Simulation summary

* InAgAuPd [P4₂/mmc, no. 131]: WC average volume per atom 17.0 A^3/atom
* LiVF6 [C2/m], +2.4% uniaxial strain along [001], other dimensions held: r²SCAN+D3(BJ) low-frequency dielectric constant 7.3